## ZB InP, C_P–C_P complex, charge +1, spin 1/2, about Cs symmetry, nucleus: In with 1 C at 2.35 Å, 2 P at 2.61 Å and 1 In at 3.08 Å, 3.75 Å from the atom with the most spin
r²SCAN on HSE06 geometries results
remark: this charge is never the stable one
net spin within the atom's Voronoi cell: 0.080 electrons

## amorphous As2Se3 network, reaction As-As + H2 → As-H + H-As of one molecule with one As-As bond, single bond picked as typical, 2.54 Å, attacked As with Se/As neighbour counts 2/1, leaving As with Se/As counts 2/1, angles 86° and 96° to the bond
r²SCAN on r²SCAN+rVV10 geometries results
remark: barely checked against measurements; a learned potential made the glass; probably about 0.2 eV too low, to judge by coupled cluster on molecules
E_TS (vs. free gas + empty glass): 1.89 eV
barrier to reaction from the molecule's energetically most favourable state beside the bond: 1.65 eV

## the reaction TaH(NH2)Cp2* → TaHCp2(NH)* + H* on N-terminated ε-TaN(10-11)
harmonic transition-state theory on rev-vdW-DF2 results
remark: this method missed its lab check on barriers
lg(k_rev/s⁻¹) at 300 °C, site-normalised, unit coverages: -4.3

## wurtzite GaN (P63mc, No. 186), P_N–N_i complex, charge 0, spin 1/2, about Cs symmetry, nucleus: Ga with 4 N at 1.93 to 1.96 Å, 5.07 Å from the atom with the most spin, mean of 2 alike
DD-PBE0 on HSE06 geometries results
e²qQ/h for ⁶⁹Ga: -5.61 MHz
net spin within the atom's Voronoi cell: 0.004 electrons

## aqueous ligand substitution [RuO(OH)4] + C2H4O2 → [RuO2(C2H3O2)(OH)(H2O)] + H2O, ligand, in any protonation state: acetate
ωB97M-V/C-PCM//B3LYP-D4 with no outer waters results
remark: not checked against measurements, and ωB97M-V/SMD's mean absolute error on binding constants is 9.3 log units
log10 equilibrium constant (25 °C): -4.6

## 4H-SiC, C_Si–Cl_C complex, 4H, q = 0, Cs symmetry
PBEsol at r²SCAN's lattice results
mean separation of the defect's carbon atom from 3 neighbouring carbon atoms: 1.580 Å

## Hf0.75Zr0.25O2 (polar orthorhombic Pca2₁) doped with Al on 6.25% of the cation sublattice and charge-balanced by vacancies on 1.56% of O sites, unstressed, disorder represented by a single Hf23Zr7Al2O63 quasirandom cell
LDA results
remark: not checked against measurements
a: 5.175 Å
cell length b: 4.967 Å
cell length c: 4.995 Å

## amorphous form of InGaZnO4, Zn atom (bonded to 4 O and 1 H; to 5 O without the defect; 1.75 Å from the defect) at an O vacancy with one H 2.6 Å away (charge -1; as H on metal; the missing O was bonded to 1 In, 1 Ga and 1 Zn; the metals nearest to the vacant site are In at 1.5 Å, Ga at 1.6 Å, Ga at 2.6 Å, Ga at 3.5 Å and Ga at 3.6 Å)
LAK on r²SCAN geometries results
remark: such values missed their lab check; a learned potential made the glass; the structure isn't a minimum in HSE06; metals trap two of the electrons, and in HSE06 such forms are almost never as stable as charge +1
QCC C_Q for Zn-67: 7.4 MHz

## reaction Ir(C2H4)2(acac)* → Ir(CH3C(O)CC(CH3)O)(C2H4)2* + H* on Ir(211) precovered with 7.7 NH per nm², 1.82 nm² cell, acac: acetylacetonate
harmonic transition-state theory on RPBE//rev-vdW-DF2 results
remark: the barrier may be far too high, as the path may not begin at the reactant's lowest pose; may be too fast, as any rise to the separated fragments isn't counted; the reactant is unbound in this method, so this means little
base-10 logarithm of the forward reaction rate constant in s⁻¹ at 200 °C: -20.3
base-10 logarithm of the forward reaction rate constant in s⁻¹ at 300 °C: -14.7
base-10 logarithm of the forward reaction rate constant in s⁻¹ at 400 °C: -10.8

## bare monoclinic ZrO2(-111), I atom (in I3Ti; bonded to Ti, and to Zr of the surface) of reacted TiI4 (split into I3Ti (on O and Zr) and I (on Zr)), coverage 0.75 per nm²
PBEsol ΔSCF on r²SCAN+rVV10 geometries results
remark: its lab check passed, but had no case like this; other products may be lower
I 3d5/2 BE (vs. E_vac of the adsorbate-free surface, one-point calibration to experiment): 624.60 eV

## clean NiSi(010) (Pnma setting, b the shortest axis), C atom (bonded to 3 H and C; one of 3 alike) of intact adsorbed tBuNH2, surface concentration Γ = 0.89 nm⁻²
r²SCAN+rVV10 results
remark: the thin slab distorts; the surface is metastable, as it has a lower form
shortest C–H bond length: 1.09 Å
longest C–H bond length: 1.10 Å
C–C bond length: 1.52 Å
height h above the top non-H atom of the adsorbate-free slab: 2.9 Å

## Ta2C (P-3m1, No. 164), Sn_Ta defect, chemical potentials bounded by the elemental phases or spontaneous vacancy formation, competing compounds not considered
RPBE on r²SCAN geometries results
remark: not checked against measurements
solution energy of Sn under Ta-rich conditions, relative to bulk Sn: 3.37 eV
solution energy of Sn under C-rich conditions, relative to bulk Sn: 2.38 eV